MACE-MPA-0+D3(BJ) (machine-learned potential) gives 1T-SnSe2 (+0.5% uniaxial strain along [11-20]) a lowest q = 0 optical phonon frequency ν_opt (minus sign if imaginary) of 116.5 cm⁻¹.

AM05 gives HfGeSi2O8 [Cmm2, No. 35] a CBM effective mass of 0.40 m₀.

RPBE gives a sheet of PbSTe a calculated electronic band gap of 0.00 eV.

r²SCAN gives Ni3Cu3Sn2 [Pm] a mean atomic volume of 13.2 Å^3/atom.